Q: What does HSE06 on r2SCAN geometries give for an O atom (bonded to 4 In and 1 Zn; to 3 In and 1 Zn without the defect; 3.74 Å from the defect) at an O vacancy (charge +2; the missing O was bonded to 3 In; nearest metals In at 2.4 Å, In at 2.5 Å, Zn at 2.8 Å, In at 3.2 Å and In at 3.4 Å) in a-In-Zn-O (cation ratio In:Zn = 2:1) (remark: such values missed their lab check; a learned potential made the glass; the sign means little, as η is near 1)?
A: The NQCC C_Q for ¹⁷O is -1.63 MHz.

Q: What does HSE06 on r2SCAN geometries give for an O atom (bonded to 3 In and 1 Ga; 3.06 Å from the defect) at an O vacancy holding one H (charge -1; as H on metal; the missing O was bonded to 2 In and 2 Ga; nearest metals In at 1.6 Å, In at 2.0 Å, Ga at 2.2 Å, Ga at 3.0 Å and Ga at 3.3 Å) in amorphous In-Ga oxide (In:Ga = 2:1) (remark: such values missed their lab check; a learned potential made the glass; it may ionize in a larger cell; metals trap two of the electrons, and in HSE06 such forms are almost never as stable as charge +1; includes a lasting rearrangement of the glass)?
A: The NQCC C_Q for ¹⁷O is 2.96 MHz.

Q: What does LAK on r2SCAN geometries give for an O atom (bonded to 2 In and 1 Ga; 2.57 Å from the defect) at interstitial H (charge -1; as H on metal; nearest metals Ga at 1.6 Å, In at 2.3 Å, Ga at 3.0 Å, In at 3.1 Å and Ga at 3.2 Å) in a-In-Ga-O (cation ratio In:Ga = 1:5) (remark: such values missed their lab check; a learned potential made the glass; usually not the lowest form at this charge)?
A: The NQCC C_Q for ¹⁷O is 5.50 MHz.

Q: What does DFT-r2SCAN give for an O atom (bonded to 1 In and 2 Ga; 2.90 Å from the defect) at interstitial H (charge -1; as H on metal; nearest metals In at 1.8 Å, Zn at 2.1 Å, Ga at 2.7 Å, Zn at 3.1 Å and Ga at 3.5 Å) in a-In–Ga–Zn–O with cation ratio In:Ga:Zn = 3:2:1 (remark: such values missed their lab check; a learned potential made the glass; usually not the lowest form at this charge)?
A: The NQCC C_Q for ¹⁷O is 4.88 MHz and the electric field gradient asymmetry parameter is 0.46.

Q: What does HSE06 on r2SCAN geometries give for an O atom (bonded to 3 Ga at 1.86 to 2.00 Å) in amorphous In-Ga-Zn oxide (In:Ga:Zn = 1:3:6) (defect-free, quenched sample 5) (remark: such values missed their lab check; a learned potential made the glass)?
A: The NQCC C_Q for ¹⁷O is 3.82 MHz.

Task: estimate the HSE06 on r2SCAN geometries result for an O atom (bonded to 3 Ga at 1.87 to 2.05 Å) in amorphous Ga2O3 (defect-free, quenched sample 5) (remark: such values missed their lab check; a learned potential made the glass).
Answer: NQCC C_Q for ¹⁷O -4.40 MHz

Task: estimate the HSE06 on r2SCAN geometries result for an O atom (bonded to 3 In and 1 Ga; 2.57 Å from the defect) at interstitial H (charge -1; as H on metal; nearest metals In at 1.8 Å, In at 2.3 Å, In at 2.7 Å, In at 3.0 Å and Ga at 3.2 Å) in a-In–Ga–Zn–O with cation ratio In:Ga:Zn = 3:1:1 (remark: such values missed their lab check; a learned potential made the glass; usually not the lowest form at this charge).
Answer: NQCC C_Q for ¹⁷O -3.48 MHz

Q: What does HSE06 on r2SCAN geometries give for an O atom (bonded to 4 Zn; 3.72 Å from the defect) at interstitial H (charge -1; as a hydroxyl; nearest metals Zn at 2.4 Å, Zn at 2.4 Å, Ga at 2.5 Å, Zn at 2.9 Å and Zn at 3.1 Å) in amorphous Ga-Zn oxide (Ga:Zn = 1:2) (remark: such values missed their lab check; a learned potential made the glass; metals trap two of the electrons, and in HSE06 such forms are almost never as stable as charge +1; includes a lasting rearrangement of the glass; the sign means little, as η is near 1)?
A: The NQCC C_Q for ¹⁷O is -1.24 MHz.

Task: estimate the HSE06 on r2SCAN geometries result for an O atom (bonded to 1 In, 1 Ga and 1 Zn; 2.98 Å from the defect) at an O vacancy holding two H (charge +2; as one H on metal and a hydroxyl; the missing O was bonded to 3 In and 1 Zn; nearest metals Zn at 1.9 Å, In at 2.1 Å, In at 2.2 Å, Ga at 3.7 Å and In at 3.8 Å) in a-In–Ga–Zn–O with cation ratio In:Ga:Zn = 2:1:2 (remark: such values missed their lab check; a learned potential made the glass).
Answer: NQCC C_Q for ¹⁷O 4.60 MHz

Q: What does HSE06 on r2SCAN geometries give for an O atom (bonded to 1 Ga and 3 Zn; 3.69 Å from the defect) at an O vacancy holding one H (charge +1; as H on metal; the missing O was bonded to 2 Ga and 1 Zn; nearest metals Ga at 2.1 Å, Zn at 2.4 Å, Ga at 2.5 Å, Ga at 2.6 Å and Zn at 3.2 Å) in a-Ga-Zn-O (cation ratio Ga:Zn = 2:1) (remark: such values missed their lab check; a learned potential made the glass)?
A: The NQCC C_Q for ¹⁷O is -1.42 MHz.

Q: What does DFT-r2SCAN give for an O atom (bonded to 3 In and 1 Zn at 2.04 to 2.27 Å) in a-In–Ga–Zn–O with cation ratio In:Ga:Zn = 5:1:3 (defect-free, quenched sample 6) (remark: such values missed their lab check; a learned potential made the glass)?
A: The NQCC C_Q for ¹⁷O is 1.78 MHz and the electric field gradient asymmetry parameter is 0.24.

Q: What does DFT-r2SCAN give for an O atom (of a hydroxyl; neighbours Zn at 1.94 Å (which has 4 O), In at 2.14 Å (5 O); H at 0.976 Å; 0.98 Å from the defect) at interstitial H (charge -1; as a hydroxyl; nearest metals Zn at 2.3 Å, In at 2.5 Å, Ga at 2.8 Å, In at 3.0 Å and Zn at 3.2 Å) in a-In–Ga–Zn–O with cation ratio In:Ga:Zn = 5:1:6 (remark: such values missed their lab check; a learned potential made the glass; it may ionize in a larger cell; metals trap two of the electrons, and in HSE06 such forms are almost never as stable as charge +1; includes a lasting rearrangement of the glass)?
A: The NQCC C_Q for ¹⁷O is 6.84 MHz and the electric field gradient asymmetry parameter is 0.65.